Calculated properties

Formula, System, Functional, Remark, Result
bare Ru(0001), "reaction HfCp(NMe2)3 → C11H22HfN3* + H* (by C-H scission; HfCp(NMe2)3 = (cyclopentadienyl)tris(dimethylamido)hafnium) at a full inhibitor layer of ethanol (bound by EtOH → C2H5O* + ½ H2; 5.7 per nm²), 1.57 nm² cell", optB88-vdW//r2SCAN+rVV10, "not checked against measurements; a product has no bond to the surface, and might desorb; the inhibitors move aside, over an unknown barrier", "reaction energy with the products still adsorbed, referenced to the separated reactants 0.71 eV"
amorphous SiO2 surface with a Si-CH3 density of 4.1 nm⁻², "reaction MoCl5 → MoCl4(CH3)* + Cl* (in which the surface's Si-C bond parts, with what it took from the surface in brackets), 1.45 nm² periodic slab model", rev-vdW-DF2//r2SCAN+rVV10, not checked against measurements; may include the release of crowding strain; one patch of a glass that a learned potential made; the slab may have a lower form, "reaction energy with the products still adsorbed, referenced to the separated reactants -0.32 eV"
AlH(CH3)Cl(a) → Al(CH3)Cl(a) + H(a) on Al3Sc(111)-Al/Sc, -, optB88-vdW//rev-vdW-DF2, this method puts whole depositions too far uphill, reaction energy at infinite separation of the adsorbed species -0.38 eV
"NH2/NH-terminated amorphous Si3N4 (4.3 NH2/nm², 4.3 NH/nm²)", "reaction N-H* + HfCl4 → N-HfCl3* + HCl at a full inhibitor layer of pivalic acid (bound by tBuCOOH + NH2* → C5H9O2* + NH3; 3.4 per nm²), less one molecule per cell,, 1.16 nm² periodic slab model", HSE06-D3(BJ)//r2SCAN+rVV10, not checked against measurements; its edge-sharing tetrahedra may be unusually reactive; one patch of a glass that a learned potential made; the slab has a lower form, ΔEr for non-interacting reactants going to non-interacting products 0.27 eV
CH2C(O)CHC(CH)O + O → CH2C(O)CHC(C)O + OH reaction with all species adsorbed on Mo(321), -, rev-vdW-DF2, not checked against measurements, reaction energy at infinite separation of the adsorbed species 0.16 eV
bare Cu(100) surface, "reaction Hf(NEtMe)4 → Hf(NEtMe)3* + NEtMe* (Hf(NEtMe)4 = tetrakis(ethylmethylamido)hafnium), 1.01 nm² periodic slab model", optB88-vdW//r2SCAN+rVV10, not checked against measurements, "energy change from isolated reactants to adsorbed products, surface annealed -2.08 eV"
decomposition of surface-bound CH2CC to surface-bound CHCC and hydrogen adatom on Rh(211), -, rev-vdW-DF2, not checked against measurements, reaction energy at infinite separation of the adsorbed species 0.30 eV
"fluorinated rutile SnO2(110) (4.7 terminal F/nm², 4.7 bridging F/nm²)", "etch step *SnF + *O + HF(g) + H2O(g) → *SnF-F + *O-H + H2O(g) (HF splitting its H-F bond over SnF and O, with H2O as the proton's relay), in-plane supercell area: 1.29 nm2", ωB97M-V//r2SCAN+rVV10, not checked against measurements; other bonds change too; sensitive to the slab's thickness, "reaction energy from the separated reactants to the separated products, at the best site found 1.13 eV"
H/Si(100)-(2×1) at one H per dimer atom, "reaction Si-H* + Hf(NEtMe)4 → Si-Hf(NEtMe)3* + HNEtMe (Hf(NEtMe)4 = tetrakis(ethylmethylamido)hafnium), 1.18 nm² periodic slab model", r2SCAN+rVV10, not checked against measurements, "reaction energy with the products still adsorbed, referenced to the separated reactants -0.51 eV; ΔEr for non-interacting reactants going to non-interacting products -0.22 eV; energy required to desorb the gaseous product 0.29 eV"
the reaction CH3CH(CH3)NCH(O)CHNCH(CH3)CH3* → CH3CH(CH3)NCHCHO* + CH3CH(CH3)N* on Ni(111), -, rev-vdW-DF2, not checked against measurements, reaction energy at infinite separation of the adsorbed species -1.23 eV
native copper oxide modeled as Cu2O(100) with 5.6 bridging OH nm⁻², "reaction Mo(NMe2)4 → Mo(NMe2)3* + NMe2* (with further changes of bonds; Mo(NMe2)4 = tetrakis(dimethylamido)molybdenum), 1.43 nm² periodic slab model", rev-vdW-DF2//r2SCAN+rVV10, not checked against measurements; other bonds change too, "reaction energy with the products still adsorbed, referenced to the separated reactants -1.28 eV"
elementary step WO2Cl2* + SiCl3* → WO2Cl* + SiCl4* on Si-terminated tetragonal WSi2(112), -, RPBE//rev-vdW-DF2, this method puts whole depositions too far uphill, reaction energy at infinite separation of the adsorbed species 0.35 eV
reaction Ir(Me-amd)(CO)* → Ir(Me-amd)* + CO* on Al/Ir-terminated IrAl(110), "Me-amd: N,N'-dimethylacetamidinate", rev-vdW-DF2, this method puts whole depositions too far uphill, reaction energy at infinite separation of the adsorbed species 0.47 eV
Ti(NH3)Br3(a) → Ti(NH2)Br3(a) + H(a) on TiN(100)-N/Ti, -, rev-vdW-DF2, this method puts whole depositions too far uphill, reaction energy at infinite separation of the adsorbed species -0.56 eV
decomposition of surface-bound CH3CH to surface-bound CH3C and hydrogen adatom on W(110), -, r2SCAN+rVV10//rev-vdW-DF2, not checked against measurements, reaction energy at infinite separation of the adsorbed species -1.07 eV
CH2CHCH2(ads) → CH2CCH2(ads) + H(ads) on Ni-terminated δ-Ni2Si(100) (axes b < a < c), -, r2SCAN+rVV10//rev-vdW-DF2, not checked against measurements, reaction energy at infinite separation of the adsorbed species 0.72 eV
the reaction AlH2* → AlH* + H* on Al/Rh-terminated RhAl(110), -, optB88-vdW//rev-vdW-DF2, this method puts whole depositions too far uphill, reaction energy at infinite separation of the adsorbed species -0.05 eV
F-covered Ir(111) (1.0 F atoms per nm² on the terrace), "etch step *IrF4 + *F → IrF5(g) (the Ir is an adatom, and takes F from the terrace), in-plane supercell area: 1.02 nm2", RPBE//r2SCAN+rVV10, not checked against measurements, "reaction energy, final state the adsorbed product in its most stable form found 0.13 eV"
"otherwise uncovered Si0.5Ge0.5(001)-2×1, commensurate with the silicon lattice at −2.0% strain", "reaction SiH2CH3* → SiH2* + CH3* (decomposition of an adsorbed fragment; the group's CH3 moves to a surface Si atom that is three or more bonds from its site, and its Si atom bonds to a surface Ge atom that is two bonds from its site) at the two atoms of one dimer (Si-SiH2CH3 and Si-H), 2.36 nm² simulation cell", HSE06-D3(BJ)//r2SCAN+rVV10, not checked against measurements; one random arrangement of the alloy, "reaction energy to the product, at the best site found -0.54 eV"
reaction CH3C(CH2)CH2* → tmm* + H* on Si-terminated tetragonal MoSi2(112), tmm: trimethylenemethane, RPBE//rev-vdW-DF2, not checked against measurements, reaction energy at infinite separation of the adsorbed species -0.27 eV
HN(CH3)2(ads) → N(CH3)2(ads) + H(ads) on Al-terminated RuAl(100), -, RPBE//rev-vdW-DF2, not checked against measurements, reaction energy at infinite separation of the adsorbed species -0.08 eV
reaction Ta((CH3)3CNH)N* → Ta((CH3)3CN)N* + H* on N-terminated ε-TaN(10-11), -, RPBE//rev-vdW-DF2, this method puts whole depositions too far uphill, reaction energy at infinite separation of the adsorbed species -0.74 eV